Computed values

PBEsol+D3 gives KHS (P21/m) (-2.4% biaxial strain in the (001) plane) a theoretical smallest direct gap of 3.382 eV.
DD-RSH-CAM predicts that RbNaS (F-43m) has a theoretical smallest direct gap of 4.355 eV.